DFT results

CaMg₂Sb₂ (P3̄m1, #164)
functional: r²SCAN
calculated band gap: 1.18 eV

Cu₃In₂AlO₆ (C2/m, #12), pressure: 12 GPa
functional: GGA-PBE
calculated band gap: 0.83 eV